First-principles data

1. reaction MoH2Cp2* → MoHCp2* + H* on Si-terminated tetragonal MoSi2(112) precovered with 4.8 I per nm², supercell area of 1.65 nm²: RPBE//rev-vdW-DF2 (remark: the surface itself rearranges; the layer rearranges into a higher form than its reference, and a lower one may exist; the reactant is unbound in this method, so this means little) transition-state energy relative to the adsorbed reactant 0.79 eV
2. the reaction NiCp2* → Ni(Cp)* + (Cp)* on Ni/Si-terminated NiSi(111) precovered with 3.9 I per nm², 1.54 nm² cell: optB88-vdW//rev-vdW-DF2 (remark: the same calculation in rev-vdW-DF2 missed its lab check on clean surfaces' barriers; the layer rearranges into a higher form than its reference, and a lower one may exist; DFT didn't follow the whole path) transition-state energy relative to the adsorbed reactant 1.17 eV
3. Si₃H₈* dissociation to SiH₃SiH₂SiH₂* and H* on the Co/Si-terminated CoSi(100) surface at a preadsorbed CH₂CHCH₂ coverage of 3.4 nm⁻², supercell area of 1.17 nm²: optB88-vdW//rev-vdW-DF2 (remark: the same calculation in rev-vdW-DF2 missed its lab check on clean surfaces' barriers; the layer rearranges into a higher form than its reference, and a lower one may exist; it may split as it lands; the top lies below the separated reactants or products) transition-state energy relative to the adsorbed reactant 0.08 eV
4. the reaction Ir(Me-amd)(CO)2* → Ir(CH3NC(CH3)NCH2)(CO)2* + H* on Ir(111) precovered with 7.4 O per nm², 1.61 nm² cell, Me-amd: N,N'-dimethylacetamidinate: RPBE//rev-vdW-DF2 (remark: the reactant is unbound in this method, so this means little) transition-state energy relative to the adsorbed reactant 0.20 eV
5. elementary step MoOCl₃* → MoCl₃* + O* on H-covered Mo(110) with 10.7 preadsorbed H atoms per nm², supercell area of 1.12 nm²: r2SCAN+rVV10//rev-vdW-DF2 (remark: the same calculation in rev-vdW-DF2 missed its lab check on clean surfaces' barriers; it may split as it lands) transition-state energy relative to the adsorbed reactant 0.46 eV
6. the reaction Mo(NH3)I2* → Mo(NH2)I2* + H* on Mo/N-terminated β-Mo2N(001): RPBE//rev-vdW-DF2 (remark: the barrier may be too low, as DFT didn't follow the whole path) transition-state energy relative to the adsorbed reactant 1.21 eV
7. dissociation of Al(CH₃CH(CH₂)CH₃)3Cl* into Al(CH₃CH(CH₂)CH₃)3* and Cl* on Al/Ir-terminated IrAl(110): r2SCAN+rVV10//rev-vdW-DF2 (remark: the same calculation in rev-vdW-DF2 missed its lab check; a bond is so stretched that an adsorbate may be little more than its pieces; the saddle has no imaginary mode on a rigid slab; the barrier may be too low, as DFT didn't follow the whole path) transition-state energy relative to the adsorbed reactant 0.59 eV
8. the reaction AlH2(Cp)* → AlH(Cp)* + H* on Al/Co-terminated CoAl(110): rev-vdW-DF2 (remark: this method missed its lab check; an adsorbate's ring lies on the surface, and has nearly left its metal) transition-state energy relative to the adsorbed reactant 0.04 eV
9. the reaction N2H4* → 2 NH2* on Rh(111) precovered with 11.9 F per nm², 1.01 nm² cell: rev-vdW-DF2 (remark: this method missed its lab check on clean surfaces' barriers) transition-state energy relative to the adsorbed reactant 2.16 eV, difference in gas-referenced transition-state energy between the covered and clean surfaces (covered − clean) 0.07 eV
10. surface reaction Ru(C₆H₆)(chd)(ads) → Ru(C₆H₆)(ads) + chd(ads) on Ru(101̄1), chd: 1,3-cyclohexadiene: optB88-vdW//rev-vdW-DF2 (remark: the same calculation in rev-vdW-DF2 missed its lab check; the path may rise further; only an estimate, as no saddle converged) transition-state energy relative to the adsorbed reactant 1.28 eV, transition-state energy referenced to the vapor-phase reactant -0.61 eV
11. reaction (Cp)* → CHCHCHCHCH* on Si-terminated Mo5Si3(110): r2SCAN+rVV10//rev-vdW-DF2 (remark: the same calculation in rev-vdW-DF2 missed its lab check) transition-state energy relative to the adsorbed reactant 0.67 eV
12. adsorbed CF₂C(O)CHC(CF₃)O → adsorbed CF₃C(O)CHC(CF)O + adsorbed F on θ-CuAl₂(101) with Al/Cu termination: r2SCAN+rVV10//rev-vdW-DF2 (remark: the same calculation in rev-vdW-DF2 missed its lab check; the saddle has no imaginary mode on a rigid slab) transition-state energy relative to the adsorbed reactant 0.23 eV